DFT results

A sheet of MnPd2O6 (P-31m) (1 layer) was studied in HSE12, where its hole mass (harmonic mean over directions) equals 2.316 m_e and its largest spin moment on one atom equals 2.873 μB.
V6CrOs3Ru2 (No. 71) was studied in DFT (PBEsol), where its bulk modulus equals 292 GPa.
Within PBEsol+DMFT, ZrNb5N6 (No. 155) is found to have a largest lasting moment of a d shell in the paramagnet of 0.088 μB and a largest instantaneous moment of a d shell of 1.572 μB.
Within TM, PtPd6Ag2(100) surface (No. 12) (4.1 Å thick film) is found to have a work function of 4.65 eV.
Within r2SCAN meta-GGA, a neutral Se vacancy (next to 2 Mg, 3 Pb and 1 Sn) in MgPb2SnSe4 (P-1) (32-atom cell, from the pure elements) is found to have a formation energy of 2.55 eV.
Within HSE06 hybrid DFT, Si-site W (WSi) in sinoite (disilicon dinitride oxide) (substitution level 1/24) is found to have a lattice constant a of 8.964 Å, a lattice constant b of 5.525 Å, a lattice constant c of 4.877 Å, a mean distance from the doped site to its 4 nearest neighbours of 1.939 Å and a change in volume per atom of 1.581 %.
In3AlN2P2 (No. 156) was studied in TPSS, where its density of states within about 0.4 eV of the Fermi level equals 0.070 states/eV per atom.
Within DFT (PBEsol), Co-site Ni (NiCo) (next to 4 Si) in Y2Co4Si3P (No. 99) (substitution level 1/16) (remark: doubtful) is found to have a net spin moment of the cell of 1.996 μB.
The neutral Pb vacancy (VPb) in Zr5Pb3As (No. 193) (36-atom supercell, referenced to the pure elements) was studied in AM05 (remark: doubtful: it includes the strain energy of another functional's geometry), where its formation energy equals 3.66 eV.
BaTlSb(10-10) surface (No. 186) (8.4 Å thick film) was studied in HISS (remark: doubtful: it includes the strain energy of another functional's geometry), where its surface energy equals 0.66 J/m².
magnesium dicarbide(100) surface (No. 136) (11.8 Å thick film) was studied in HSE06 hybrid DFT, where its calculated band gap equals 3.32 eV.
Mg9Zr3ZnCu23 (No. 157) was studied in HSE06 hybrid DFT, where its density of states within about 0.4 eV of the Fermi level equals 0.345 states/eV per atom.
Within DFT (PBEsol), Zn-site Cu (CuZn) in CoPtZn2 (No. 225) (substitution level 1/16) is found to have a density of states within about 0.4 eV of the Fermi level of 0.788 states/eV per atom.
Within r2SCAN meta-GGA, Al substituting for Sn in SnSiC2 (R3m) (1 in 7) is found to have a density of states within about 0.4 eV of the Fermi level of 0.104 states/eV per atom.
La2AsSe(110) surface (No. 123) (9.1 Å thick film) was studied in HISS (remark: doubtful: it includes the strain energy of another functional's geometry), where its surface energy equals 0.59 J/m².
The (010) surface of Mg5VRh6 (Cmmm) (12.9 Å film) was studied in r2SCAN+rVV10, where its work function equals 4.05 eV.